Computed values

am-InGaZnO4, Ga atom (bonded to 5 O; to 4 O without the defect; 2.96 Å from the defect) at interstitial H (charge +1; as a hydroxyl; nearest metals Zn at 2.5 Å, In at 2.6 Å, Ga at 3.0 Å, In at 3.0 Å and In at 3.2 Å) | LAK on r2SCAN geometries (remark: such values missed their lab check; a learned potential made the glass; includes a lasting rearrangement of the glass) | C_Q (e²qQ/h) of ⁷¹Ga: 29.8 MHz